Calculated properties

titanium disilicide (TiSi2) [Cmcm, no. 63], Cl_i migration, via kick-out of Si by Cl, along the fastest diffusion direction, [001] | PBEsol + harmonic transition-state theory on rescaled r2SCAN geometries and vibrations (remark: not checked against measurements; one hop wasn't confirmed by a DFT saddle, so a barrier may be higher; most of the impurity would be trapped at vacancies, so a measured diffusivity would be lower; reaching this path from the most stable site may cost more) | log₁₀ D (D in m²/s) at 100 °C -19.6 | log₁₀ D (D in m²/s) at 400 °C -13.4 | log₁₀ D (D in m²/s) at 800 °C -10.6 | diffusion E_a (local Arrhenius slope, 400 °C) 1.02 eV | log10 D_0 (D_0 in m²/s, T = 400 °C) -5.8